Crystal	Symmetry	Functional	Shear modulus (VRH average) [GPa]	Young's modulus (Voigt–Reuss–Hill average) [GPa]	Highest phonon frequency at q = 0 for the cell used in the calculation [cm^-1]	Polycrystalline Poisson's ratio ν (Hill average)	Longitudinal wave speed cL in a polycrystal [km s⁻¹]	Polycrystalline transverse sound velocity [km s⁻¹]
Co2PtCu	P2/m	SevenNet-l3i5 (machine-learned potential)	64.88	176.9	264.5	0.364	4.921	2.278